When a Zr substitutional on Y (Zr_Y) (8-fold site) in hexagonal Y5Ge3 [P6_3/mcm, #193] (on 1 of 20 sublattice sites) is calculated with r²SCAN, the ΔE_sub is 0.52 eV.
We ran GGA-PBEsol on Si substituting for Ge in BaNiGe [Pnma] (1 in 8) and found that its DOS within ~0.4 eV of EF is 0.596 states/eV per atom.
When a Cl substitutional on S (Cl_S) (site 6 of 7) in trigonal W2V2S7Se [P3m1, #156] (on 1 of 21 sublattice sites) is calculated with rVV10, the ΔE_sub is -0.50 eV.
We ran r²SCAN on a (1 0 1)-oriented surface of tetragonal Sr4IrAu [P4/mmm, #123] (film thickness 16.9 Å) and found that its surface formation energy is 0.46 J/m².
We ran SevenNet-l3i5 (machine-learned potential) on tetragonal SrNi2Ga2 [P4/nmm, #129] and found that its softest optical mode frequency at q = 0 (negative if unstable) is 44.90 cm⁻¹.
We ran r2SCAN+D3(BJ)+SOC on Al3B2As5 [Imm2] and found that its directionally averaged hole effective mass (harmonic mean) is 0.225 m_0.
We ran optB88-vdW on a Bi substitutional on Sb (Bi_Sb) in tetragonal Au2In2SnSb [P-4m2, #115] (on 1 of 4 sublattice sites) and found that its DOS within ~0.4 eV of EF is 0.423 states/eV per atom.
We ran vdW-DF3-opt2 on a two-dimensional crystal of triclinic AgP2F12 [P-1, #2] (2-layer slab) and found that its electron work function is 9.69 eV.
We ran HSE on a (1 1 0)-oriented surface of tetragonal ThNiSi [I4_1md, #109] (film thickness 10.0 Å) (remark: doubtful: it includes the strain energy of another functional's geometry) and found that its surface formation energy is 1.62 J/m².
We ran BEEF-vdW on Au substituting for Pd in Pd3In7 [Im-3m] (1 in 12) (remark: doubtful: it includes the strain energy of another functional's geometry) and found that its ΔE_sub is 0.77 eV.
When the (10-10) surface of Zr3CoNi2Al3 [P-62m] (11.7 Å film) is calculated with r²SCAN, the electron work function is 3.73 eV.
When a (1 0 0)-oriented surface of tetragonal Sr2NiO3Cl [P4/nmm, #129] (film thickness 9.5 Å) is calculated with HISS, the magnetization M is 0.14 μB/atom.